First-principles data

Within HSE06, cubic NaTaO₃ is found to have a calculated direct gap E_g,dir of 4.542 eV. As measured, NaTaO3 (orthorhombic, Pnma) has a band gap of 4.1 eV (direct).
KGaBiH [P3m1, No. 156] was studied in HSE06, where its calculated direct gap E_g,dir equals 0.404 eV and its m_h* (harmonic average over directions) equals 0.055 m0.
Within revM06, NiAs-type BaO [P63/mmc] (-0.8% biaxial strain in the (11-20) plane) is found to have a calculated direct gap E_g,dir of 5.418 eV and a median optical transition energy E_med of 11.06 eV. When unstrained BaO (NaCl type, Fm-3m) is measured, the smallest direct gap is 3.98 eV (single crystal, 2 K, direct gap at X point).
Ba3RhC3N3 [P63/m] (at 8 GPa) was studied in HSE06, where its calculated direct gap E_g,dir equals 1.847 eV.
Within HSE06, Li2AgAsI6 [R-3] (at 6 GPa) is found to have a calculated direct gap E_g,dir of 2.689 eV and a m_h* (harmonic average over directions) of 0.470 m0.
Within HSE06, ScLiO₂ [P6₃/mmc, No. 194] is found to have a calculated direct gap E_g,dir of 5.318 eV and a m_h* (harmonic average over directions) of 1.111 m0.
BaAg₄Se₃ [Cmcm, No. 63] was studied in PBEsol (remark: doubtful: the gap is so narrow that the bands may be crossed or inverted), where its calculated direct gap E_g,dir equals 0.087 eV.
Within DD-r2SCANH, Be₂Zn₃S₃Te₂ [R3m, No. 160] is found to have a calculated direct gap E_g,dir of 1.946 eV.